First-principles data

We ran DFT (PBEsol) on the (112̄0) facet of As1 Be1 Ge1 P1 (R3m) (thickness t = 9.4 Å) (remark: doubtful) and found that its average DOS within approximately ±0.2 eV of the Fermi level is 0.055 states/eV per atom.

When a 2D sheet of ordered BiCl₁.₅I₁.₅ is calculated with DFT (PBE), the theoretical Eg is 2.75 eV.

We ran rVV10 on a scandium-for-tungsten substitution in Mo3 Se2 Te6 W1 (P3m1) (substituted fraction x = 1/4) (remark: doubtful) and found that its ΔE_sub is -1.47 eV.

We ran DFT (PBE) on Cd2 Mg1 O2 S2 Zn1 (Amm2) and found that its cell parameter a is 3.811 Å, its unit-cell parameter b is 8.785 Å and its lattice constant c is 9.359 Å.

When the (0001) facet of quartz-type germanium dioxide (thickness t = 9.6 Å) is calculated with optB86b-vdW (remark: doubtful: it includes the strain energy of another functional's geometry), the surface energy γ is 0.77 J m⁻².

When a manganese-for-silicon substitution in C1 Ge2 Si1 (R3m) (substituted fraction x = 1/7) is calculated with DFT-LDA (remark: doubtful), the largest local magnetic moment (spin contribution) is 1.929 μ_B.

We ran WC on the (111) facet of bcc gold (thickness t = 13.1 Å) (remark: doubtful: it includes the strain energy of another functional's geometry) and found that its surface energy γ is 1.20 J m⁻². In experiments on Au (Fm-3m), the mean surface energy is 1.39 J/m² (at the melting point).

We ran MACE-MPA-0 (machine-learned potential) on ordered PbSe₀.₅S₀.₅ (P4/mmm) and found that its G_Hill is 22.85 GPa, its Hill-averaged Young's modulus is 58.90 GPa, its energy relative to the composition-weighted average of PbS and PbSe in their Fm3̄m forms is 7.361 meV/atom, its Hill-averaged Poisson ratio is 0.289, its aggregate compressional wave velocity VP is 3.190 km/s and its polycrystalline shear wave velocity is 1.738 km/s.

We ran r2SCAN+D3(BJ) on a neutral missing sulfur atom (site 1 of 3) in ordered MoS₁.₅Se₀.₅ (P3̄m1) (vs. pure elements, 36 atoms/cell) and found that its formation enthalpy is 3.40 eV.

When a neutral zinc self-interstitial in ordered Mg₀.₂₅Zn₀.₇₅O (R3m) (vs. pure elements, 32 atoms/cell) is calculated with optB88-vdW (remark: doubtful: it includes the strain energy of another functional's geometry), the formation enthalpy is 3.80 eV.

We ran PET-MAD-S 1.6 (machine-learned potential) on a neutral missing yttrium atom in Au4 Y3 (R3̄) (28-atom host supercell, Au-rich regime) and found that its formation enthalpy is 0.63 eV.

When the (110) surface of Cu2InAl3 (Fmm2) (8.6 Å film) is calculated with DFT (PBE) (remark: doubtful), the average DOS within approximately ±0.2 eV of the Fermi level is 0.354 states/eV per atom.

When As2 La1 O8 Sc1 (I4̄m2) is calculated with DFT-LDA (remark: doubtful), the directionally averaged hole effective mass (harmonic mean) is 1.692 m_0.

When Co4 Cu1 Fe3 Mn4 Ni4 (I4mm) is calculated with DFT (PBEsol), the average DOS within approximately ±0.4 eV of the Fermi level is 0.791 states/eV per atom, the spin polarization near the Fermi level is -22.79 % and the largest local magnetic moment (spin contribution) is 3.195 μ_B.

We ran optB88-vdW on Hf1 S1 Te3 W1 (P3m1) and found that its average DOS within approximately ±0.4 eV of the Fermi level is 0.398 states/eV per atom.

When the (010) surface of CoNiCuAl3 (Amm2) (8.2 Å film) is calculated with DFT (PBEsol), the work function Φ is 4.74 eV.